a shorted capacitor of polar (Pca21) ZrO2 (001) between W(110) electrodes, 8 cation planes thick, bcc W strained to fit the film, abrupt single-domain model, polarization counted from cubic fluorite, with 1/2 H added for each outermost cation at its top interface, polarized away from the top interface / r2SCAN+rVV10 (remark: not checked against measurements) / out-of-plane polarisation at the film centre normalised to the bulk value: 106 %
short-circuited TaN(111)/Al0.86B0.14N(0001)/TaN(111) capacitor with a wurtzite film and Ta-terminated electrodes, 8-cation-layer film, minority cations ordered in zigzag chains, rocksalt TaN electrodes strained to the film lattice, monodomain / r2SCAN+rVV10 (remark: not checked against measurements; an interface reacted) / out-of-plane polarisation at the film centre normalised to the bulk value: 101 %
a shorted capacitor of wurtzite Ga0.67Sc0.33N (0001) between Zr(0001) electrodes, 8 cation planes thick, ordered alloy with zigzag chains of the rarer cation, hcp Zr strained to fit the film, single domain / r2SCAN+rVV10 (remark: not checked against measurements; an interface reacted) / out-of-plane polarisation at the film centre normalised to the bulk value: 103 %
wurtzite Al0.67Sc0.33N(0001) capacitor with short-circuited Mo(110) electrodes, 8 cation planes thick, ordered alloy with zigzag chains of the rarer cation, bcc Mo strained to fit the film, abrupt single-domain model, with Ru in place of the metal of the electrode's first plane at its top interface, polarized away from the top interface / r2SCAN+rVV10 (remark: not checked against measurements; an electrode reconstructed) / out-of-plane polarisation at the film centre normalised to the bulk value: 99 %
a shorted capacitor of polar (Pca21) Hf0.5Zr0.5O2 (001) between Ti-ended TiN(111) electrodes, 8 cation planes thick, ordered alloy, rock-salt TiN strained to fit the film, abrupt single-domain model, polarization counted from cubic fluorite, with 1/2 O added and 1/2 H added for each outermost cation at its top interface, polarized toward the top interface / r2SCAN+rVV10 (remark: not checked against measurements) / out-of-plane polarisation at the film centre normalised to the bulk value: 101 %
W/o-Hf0.5Zr0.5O2/W stack in short circuit ((001)-oriented Pca2_1 film, (110)-oriented metal), thickness 8 cation planes, ordered alloy, bcc W electrodes strained onto the film, abrupt single-domain, P with respect to cubic fluorite, top interface with its first electrode layer replaced by Mo, P directed away from the top / r2SCAN+rVV10 (remark: not checked against measurements) / out-of-plane polarisation at the film centre normalised to the bulk value: 106 %
Ru/o-Hf0.5Zr0.5O2/Ru stack in short circuit ((111)-oriented Pca2_1 film, (0001)-oriented metal), 6 cation planes thick, ordered alloy, hcp Ru strained to fit the film, single domain, polarization counted from cubic fluorite, with Ga in place of all the outermost cations and 1/2 O removed for each outermost cation at its top interface, polarized toward the top interface / r2SCAN+rVV10 (remark: not checked against measurements; an interface reacted) / out-of-plane polarisation at the film centre normalised to the bulk value: 124 %
Pca2_1 Hf0.5Zr0.5O2(111) ferroelectric capacitor with Pt(111) electrodes under short-circuit boundary conditions, 6 cation planes thick, ordered alloy, fcc Pt strained to fit the film, abrupt single-domain model, polarization counted from cubic fluorite, with La in place of all the outermost cations and 1/2 O removed for each outermost cation at its top interface, polarized toward the top interface / r2SCAN+rVV10 (remark: not checked against measurements; an electrode reconstructed) / out-of-plane polarisation at the film centre normalised to the bulk value: 119 %
a shorted capacitor of polar (Pca21) Hf0.5Zr0.5O2 (001) between O-ended RuO2(100) electrodes, 8 cation planes thick, ordered alloy, rutile RuO2 strained to fit the film, abrupt single-domain model, polarization counted from cubic fluorite, with 1/2 O removed and 1/2 N added for each outermost cation at its top interface, polarized toward the top interface / r2SCAN+rVV10 (remark: not checked against measurements; an electrode reconstructed; the film became distorted at an interface) / out-of-plane polarisation at the film centre normalised to the bulk value: 56 %